{"compound": "Au2BiInO4", "space_group": "P-3m1", "method": "mBJ", "remark": "doubtful", "hole mass (harmonic mean over directions) [m_e]": 0.812}
{"compound": "Sb2S3", "system": "sheet", "method": "HSE", "calculated band gap [eV]": 1.13}
{"compound": "cementite-type Pd₃P", "system": "+0.8% uniaxial strain along [010]", "method": "r²SCAN", "longest distance from Pd to its first shell of neighbours [Å]": 2.627, "mean transverse strain [%]": -0.276}
{"compound": "Mn₂Pd₃Ni₃", "space_group": "P-4m2", "method": "MACE-MPA-0 (machine-learned potential)", "remark": "without LO-TO splitting", "highest zone-center phonon frequency [cm-1]": 230}
{"compound": "ZrTiN₂", "space_group": "P4/mmm", "system": "+1.5% uniaxial strain along [001]", "method": "r²SCAN", "density of states within about 0.2 eV of the Fermi level [states/eV per atom]": 0.422, "mean Fermi velocity [10⁵ m/s]": 7.254, "energy relative to the unstrained cell [meV/atom]": 3.675, "uniaxial stress, positive in tension [GPa]": 7.155}
{"compound": "Pt4Bi7Sb", "space_group": "R3", "system": "+0.8% biaxial strain in the (0001) plane", "method": "PET-OMat-S (machine-learned potential)", "energy relative to the unstrained cell [meV/atom]": 0.884, "mean in-plane stress, positive in tension [GPa]": 0.649}
{"compound": "Cd₄SbB₃O₁₀", "space_group": "Cm", "system": "-3% biaxial strain in the (010) plane", "method": "LDA", "mean electron effective mass [m_e]": 0.95}
{"compound": "K2SnGeCl6", "space_group": "P4/mmm", "method": "PET-OMAD-S (machine-learned potential)", "volume [Å³/atom]": 30.2}
{"compound": "In2AlAs3", "space_group": "P3m1", "method": "B3LYP", "calculated band gap [eV]": 1.45}
{"compound": "Ga2Al2P3As", "space_group": "Amm2", "system": "-2.4% uniaxial strain along [010]", "method": "GGA-PBE", "lowest optical phonon at the zone centre (negative if imaginary) [cm⁻¹]": 76.98}
{"compound": "Pb3Zr2TiO9", "space_group": "Amm2", "method": "GGA-PBE", "longest distance from Zr to its first shell of neighbours [Å]": 2.285}
{"compound": "FeCo2Ni4Zn", "space_group": "Pmm2", "method": "MACE-MPA-0 (machine-learned potential)", "volume [Å³/atom]": 11.4}